Calculated properties

Q: What does r2SCAN+D3(BJ) give for a neutral Sn-on-Se antisite (next to 2 In and 2 Sn) in In3Sn3Se8 (space group R-3m) (28-atom cell)?
A: The electronic DOS in a window of about ±0.4 eV centered on the Fermi energy is 0.171 states/eV per atom.

Task: estimate the r2SCAN+D3(BJ)-ATM result for La6Rh11PtGa3As9 (space group No. 21).
Answer: electronic DOS in a window of about ±0.4 eV centered on the Fermi energy 0.629 states/eV per atom

Q: What does mBEEF give for Sc12ZrIn3 intermetallic (space group No. 123)?
A: The electronic DOS in a window of about ±0.4 eV centered on the Fermi energy is 1.320 states/eV per atom.

Q: What does GFN1-xTB (tight binding) give for Si8CGe7 (space group No. 8)?
A: The electronic DOS in a window of about ±0.4 eV centered on the Fermi energy is 0.118 states/eV per atom.

Q: What does r2SCAN+SOC give for a neutral Sn-site vacancy (V_Sn) in 312 MAX phase Hf3C2Sn (36 atoms per supercell)?
A: The electronic DOS in a window of about ±0.4 eV centered on the Fermi energy is 0.310 states/eV per atom.

Q: What does r2SCAN+rVV10 give for B substituting for C in Ta4NbC4 (space group I4/m) (1 in 16)?
A: The electronic DOS in a window of about ±0.4 eV centered on the Fermi energy is 0.334 states/eV per atom.

Task: estimate the DFT (PBEsol) result for IrRuRh3Pt2 intermetallic (space group No. 8).
Answer: electronic DOS in a window of about ±0.4 eV centered on the Fermi energy 1.262 states/eV per atom, G_Hill 172.5 GPa, VRH Young's modulus 437.4 GPa, frequency of the highest optical mode at Γ in the computed cell 221.5 cm-1, ΔE_mix vs. C2/m Ru2Rh3Pt2 and C2/m Ir2Rh3Pt2 -4.607 meV per atom and Poisson's ratio (Hill) 0.268

Q: What does HSE03 give for Al4Co4Ni4Cu3Ag (space group Immm)?
A: The electronic DOS in a window of about ±0.4 eV centered on the Fermi energy is 0.352 states/eV per atom, the spin polarization P close to the Fermi level is -7.55 % and the largest single-site spin moment (m_max) is 1.903 μ_B.